- a-SiO2 with 4.1 OH/nm², etch step (*O)3Si(OH) + HF(g) + NH3(g) → (*O)2SiF(OH) + *OH + NH3(g) (HF breaking the Si-O back bond, with NH3 as the proton's relay), 1.45 nm² cell, Si site starting with 1.60, 1.63, 1.64 and 1.64 Å bonds to O: r2SCAN+rVV10 (remark: one patch of a glass that a learned potential made; one site of one small amorphous model; the surface is metastable, as it has a lower form) length of the new Si-F bond in the product 1.58 Å, length of the new O-H bond in the product 0.96 Å
- Si(111), with one F on each top Si atom, etch step (*Si)2SiF2 + F(g) → (*Si)SiF3 + *Si• (F• breaking the Si-Si back bond; once the site has reacted with 1 F2), 1.15 nm² cell: r2SCAN+rVV10 (remark: an adsorbed atom starts beneath the surface; the path was followed in a higher electronic state) length of the new Si-F bond in the product 1.57 Å